compound & space group & theory & remark & energy of mixing from V5PtC2 and Mn5PtC2 in the Immm structure [meV/atom] \\
\hline
MnV4PtC2 & Immm & HSE & doubtful: the cell and its end members may not have kept one structure & 74.53 \\